tetragonal Ba7O2(O2)5 (I4mm, #107) | r²SCAN | net magnetization 0.00 μ_B/atom
tetragonal RbZn4P3 (P4/mmm, #123) | r2SCANh | net magnetization 0.00 μ_B/atom
hexagonal ordered Mg0.5Zn0.5S (P63mc, #186) | r²SCAN | net magnetization 0.00 μ_B/atom
orthorhombic Li2FeTe2 (Ibam, #72) | r²SCAN | net magnetization 0.00 μ_B/atom